DFT results

Within r2SCAN+rVV10, a surface Hf atom (bonded to 6 O, and to Cl of the adsorbate; 1.1 Å below the adsorbate-free surface's top heavy atom; one of 2 alike) beside intact adsorbed Si2Cl6 on bare (001) surface of monoclinic HfO2 (adsorbed at an areal density of 0.95/nm²) (remark: the surface is metastable, as it has a lower form; at best metastable, as a reacted form is lower) is found to have a d_min(Hf–O) of 1.95 Å, a d_max(Hf–O) of 2.54 Å and a bond length between surface Hf and adsorbate Cl of 2.98 Å.